Formula  Space group  Method  Compression modulus [GPa]
CaB4O7  Pmn21  r²SCAN  144
Mg<sub>2</sub>FeO<sub>3</sub>  P2<sub>1</sub>/m  r2SCAN+U  171
ScO<sub>2</sub> (scandium dioxide)  P4<sub>2</sub>/nmc  r²SCAN  184
NaLiMgTe<sub>2</sub>  P3m1  r2SCAN+rVV10  27
CaMg<sub>3</sub>Cd<sub>2</sub>Bi<sub>4</sub>  P2/m  r2SCAN+rVV10  42
CdCN<sub>2</sub> (cadmium cyanamide)  R-3m  r²SCAN  99
Mn7CrO8  P42/mmc  r2SCAN+U  120
CsCe(BO<sub>3</sub>)(CO<sub>3</sub>)  Cc  r2SCAN+rVV10  50
Ba<sub>2</sub>ThZr<sub>4</sub>N<sub>8</sub>  I4/mmm  r²SCAN  161
H2 Hf2 Mn1 V3  C2/m, no. 12  r²SCAN  133
ReTe2Cl12  P-1  r2SCAN+rVV10  15
Ni6SiB  Pmc21  r²SCAN  222